Simulation summary

Pd2NiCuTe2 in P-4m2, no. 115 | r2SCAN | volume: 17 Å³/atom